## tetragonal Al8Mg8La2KCsN16 (space group No. 87), spin-unpolarized
r²SCAN results
ρ_calc: 3.93 g/cm^3
cohesive energy of the solid: 4.80 eV atom⁻¹

## triclinic Nb2Ta15Ti2Bi5O54 (space group No. 1)
r2SCANh results
ρ_calc: 8.37 g/cm^3
E_compound − E_competing phases: 42 meV per atom

## tetragonal BiYO (space group No. 129)
r²SCAN results
ρ_calc: 8.03 g/cm^3
cohesive energy of the solid: 5.42 eV atom⁻¹
total density of states (TDOS) at EF: 0.13 per eV per atom

## Bi2Nb3S6 (space group P63/mcm)
r²SCAN results
ρ_calc: 5.87 g/cm^3
E_compound − E_competing phases: -39 meV per atom
cohesive energy of the solid: 4.84 eV atom⁻¹
total density of states (TDOS) at EF: 0.34 per eV per atom

## AgCuIn2Se4 (space group I-4)
r²SCAN results
ρ_calc: 5.67 g/cm^3
E_compound − E_competing phases: 5 meV per atom
cohesive energy of the solid: 3.25 eV atom⁻¹

## monoclinic NaBiS2 (sodium bismuth sulfide) (space group No. 15)
r2SCAN+rVV10 results
ρ_calc: 5.27 g/cm^3
E_compound − E_competing phases: 21 meV per atom
cohesive energy of the solid: 3.32 eV atom⁻¹

## orthorhombic In10Ca9Si12O48 (space group No. 22)
r²SCAN results
ρ_calc: 4.67 g/cm^3
E_compound − E_competing phases: 34 meV per atom

## orthorhombic Zr12Si8SeS3 (space group No. 59)
r²SCAN results
ρ_calc: 5.76 g/cm^3
E_compound − E_competing phases: 39 meV per atom
cohesive energy of the solid: 6.09 eV atom⁻¹
total density of states (TDOS) at EF: 0.34 per eV per atom

## triclinic Ti2BaNa4Si10B2O30 (space group No. 2)
r2SCAN+rVV10 results
ρ_calc: 3.15 g/cm^3
E_compound − E_competing phases: -6 meV per atom
cohesive energy of the solid: 6.33 eV atom⁻¹
experiment: Ti2BaNa4Si10B2O30 (leucosphenite, C2/m): density 3.103 g/cm³ (calculated from unit cell, X-ray density)

## V4CoNi3Cu4 (space group P2/m)
r²SCAN results
ρ_calc: 8.28 g/cm^3
total density of states (TDOS) at EF: 0.695 per eV per atom

## CsCl-type RbBr (space group Pm-3m)
GGA-PBEsol results
ρ_calc: 4.07 g/cm^3
E_compound − E_competing phases: 27 meV per atom
experiment: RbBr (cubic, Fm-3m): density 3.35 g/cm³ (298 K)

## triclinic Ga2Ge2O7 (space group No. 2)
r²SCAN results
ρ_calc: 6.25 g/cm^3
E_compound − E_competing phases: 32 meV per atom
cohesive energy of the solid: 4.94 eV atom⁻¹

## orthorhombic Ti4CaSiN3 (space group No. 63)
r²SCAN results
ρ_calc: 4.09 g/cm^3
E_compound − E_competing phases: 47 meV per atom
cohesive energy of the solid: 5.92 eV atom⁻¹
total density of states (TDOS) at EF: 0.58 per eV per atom

## A15 Ta3Ge
GGA-PBEsol results
ρ_calc: 15.25 g/cm^3
E_compound − E_competing phases: 118 meV per atom
total density of states (TDOS) at EF: 1.31 per eV per atom
experiment: Ta3Ge (Fe3P type, I-4): density 14.83 g/cm³ (X-ray density, X-ray powder diffraction)

## orthorhombic Pt5SrGe2 (space group No. 71)
r²SCAN results
ρ_calc: 14.14 g/cm^3
E_compound − E_competing phases: 6 meV per atom
cohesive energy of the solid: 5.41 eV atom⁻¹
total density of states (TDOS) at EF: 0.31 per eV per atom

## tetragonal MgCl2 (magnesium chloride) (space group No. 136)
r²SCAN results
ρ_calc: 2.41 g/cm^3
E_compound − E_competing phases: 26 meV per atom
cohesive energy of the solid: 3.57 eV atom⁻¹
experiment: MgCl2 (R-3m): cohesive energy 247 kcal/mol (total bonding energy per mole of formula units); MgCl2 (hexagonal, R-3m): density 2320 kg/m³ (298 K)

## triclinic Sc5AsS6 (space group No. 2)
r²SCAN results
ρ_calc: 3.20 g/cm^3
cohesive energy of the solid: 5.46 eV atom⁻¹

## orthorhombic Ga2CoFe5 (space group No. 55)
r²SCAN results
ρ_calc: 8.21 g/cm^3
E_compound − E_competing phases: 24 meV per atom
cohesive energy of the solid: 4.35 eV atom⁻¹
total density of states (TDOS) at EF: 0.37 per eV per atom

## hexagonal Cr2Al2Te5 (space group No. 194)
r2SCAN+rVV10 results
ρ_calc: 5.15 g/cm^3
E_compound − E_competing phases: 46 meV per atom
cohesive energy of the solid: 3.49 eV atom⁻¹
total density of states (TDOS) at EF: 0.36 per eV per atom

## hexagonal Cu3Ba2Si (space group No. 191)
r²SCAN results
ρ_calc: 5.45 g/cm^3
E_compound − E_competing phases: 115 meV per atom
cohesive energy of the solid: 3.51 eV atom⁻¹
total density of states (TDOS) at EF: 0.53 per eV per atom

## tetragonal SnBeAg2Te4 (space group No. 121)
r2SCAN+rVV10 results
ρ_calc: 5.95 g/cm^3
E_compound − E_competing phases: 59 meV per atom
cohesive energy of the solid: 3.14 eV atom⁻¹

## rhombohedral Be8Li2C3N2 (space group No. 166)
r²SCAN results
ρ_calc: 2.42 g/cm^3
E_compound − E_competing phases: 16 meV per atom
cohesive energy of the solid: 4.95 eV atom⁻¹

## monoclinic Ta2Ti4O13 (space group No. 12)
r²SCAN results
ρ_calc: 5.25 g/cm^3
E_compound − E_competing phases: 30 meV per atom
cohesive energy of the solid: 6.98 eV atom⁻¹

## orthorhombic K2B4N5H (space group No. 62)
r²SCAN results
ρ_calc: 1.93 g/cm^3
E_compound − E_competing phases: 14 meV per atom
cohesive energy of the solid: 5.40 eV atom⁻¹